DFT results

Pb3ZnSTeSe2 in Amm2 / HSE12 (remark: doubtful: it relaxed to a cell whose proportions differ from the given one's by over 8%) / energy of mixing from Pb3ZnSTe3 and Pb3ZnSSe3 in the Amm2 structure 30.20 meV/atom